First-principles data

Task: estimate the r2SCAN+rVV10 result for NbTe<sub>2</sub>IBr<sub>5</sub> (space group P-1, no. 2).
Answer: density 4.84 g/cm3 and E<sub>coh</sub> 2.94 eV/atom

Q: What does DFT-r2SCAN give for Na<sub>2</sub>LaSiO<sub>4</sub>F (space group I4/mcm, no. 140)?
A: The density is 4.56 g/cm3, the E<sub>compound</sub> − E<sub>competing</sub> phases is 8 meV per atom and the E<sub>coh</sub> is 5.66 eV/atom.

Q: What does r2SCAN+rVV10 give for Ba<sub>3</sub>CaP<sub>2</sub>Cl<sub>2</sub> (space group Cm, no. 8)?
A: The density is 3.75 g/cm3, the E<sub>compound</sub> − E<sub>competing</sub> phases is 31 meV per atom and the E<sub>coh</sub> is 4.29 eV/atom.

Task: estimate the DFT-r2SCAN result for Ba<sub>2</sub>MnO<sub>3</sub> (space group C2/c, no. 15).
Answer: density 5.99 g/cm3, E<sub>compound</sub> − E<sub>competing</sub> phases -11 meV per atom and E<sub>coh</sub> 5.19 eV/atom

Q: What does DFT-PBE give for Th<sub>3</sub>Pt<sub>3</sub>Sb<sub>4</sub> (space group I-43d, no. 220)?
A: The density is 11.91 g/cm3, the E<sub>compound</sub> − E<sub>competing</sub> phases is -206 meV per atom and the E<sub>coh</sub> is 5.76 eV/atom.

When TlS (tetragonal, I4/mcm) is measured, the density is 7.62 g/cm³.
Task: estimate the r2SCAN+rVV10 result for TlS (space group C2).
Answer: density 6.95 g/cm3 and E<sub>coh</sub> 3.00 eV/atom

Task: estimate the r2SCAN+D4 result for Ag<sub>2</sub>BiTeI<sub>3</sub> (space group Cm, no. 8).
Answer: density 5.99 g/cm3

Task: estimate the r2SCAN+U result for Na<sub>2</sub>CoCl<sub>4</sub> (space group Fd-3m, no. 227).
Answer: density 2.49 g/cm3 and E<sub>compound</sub> − E<sub>competing</sub> phases 23 meV per atom

Q: What does DFT-r2SCAN give for Hf<sub>2</sub>Rh<sub>2</sub>In (space group P4/mbm, no. 127)?
A: The density is 12.27 g/cm3, the E<sub>compound</sub> − E<sub>competing</sub> phases is 22 meV per atom, the E<sub>coh</sub> is 5.98 eV/atom and the DOS at E<sub>F</sub> is 0.55 per eV per atom.

As measured, LuBr3 (R-3) has a density of 5.17 g/cm³ (rhombohedral).
Task: estimate the DFT-PBE result for LuBr<sub>3</sub> (space group R-3, no. 148).
Answer: density 4.34 g/cm3, E<sub>compound</sub> − E<sub>competing</sub> phases -399 meV per atom and E<sub>coh</sub> 3.93 eV/atom

Q: What does DFT-r2SCAN give for Li<sub>2</sub>CuS<sub>2</sub> (space group P-4m2, no. 115)?
A: The density is 2.95 g/cm3, the E<sub>compound</sub> − E<sub>competing</sub> phases is 89 meV per atom, the E<sub>coh</sub> is 3.52 eV/atom and the DOS at E<sub>F</sub> is 0.42 per eV per atom.

Task: estimate the DFT-r2SCAN result for KLiSe (space group P4/nmm).
Answer: density 2.84 g/cm3, E<sub>compound</sub> − E<sub>competing</sub> phases -48 meV per atom and E<sub>coh</sub> 3.06 eV/atom

Task: estimate the r2SCAN+rVV10 result for LaAgBi2 (space group P4/nmm).
Answer: density 9.83 g/cm3, E<sub>coh</sub> 3.82 eV/atom and DOS at E<sub>F</sub> 0.317 per eV per atom

Task: estimate the DFT-r2SCAN result for Li8U3N8 (space group I-4m2).
Answer: density 5.64 g/cm3, E<sub>compound</sub> − E<sub>competing</sub> phases 66 meV per atom and E<sub>coh</sub> 4.63 eV/atom

Q: What does DFT-r2SCAN give for V<sub>3</sub>Ni<sub>6</sub>C<sub>2</sub> (space group I4/mmm, no. 139)?
A: The density is 7.75 g/cm3, the E<sub>compound</sub> − E<sub>competing</sub> phases is 124 meV per atom, the E<sub>coh</sub> is 5.39 eV/atom and the DOS at E<sub>F</sub> is 0.77 per eV per atom.

In experiments on As2O3 (arsenolite, Fd-3m), the density is 3.89 g/cm³ (molecular As4O6 form). In experiments on As2O3 (phase not stated), the cohesive energy is 4.16 eV per atom (heats of formation).
Q: What does DFT-PBE give for As<sub>2</sub>O<sub>3</sub> (space group Pnn2, no. 34)?
A: The density is 4.44 g/cm3, the E<sub>compound</sub> − E<sub>competing</sub> phases is 171 meV per atom and the E<sub>coh</sub> is 4.09 eV/atom.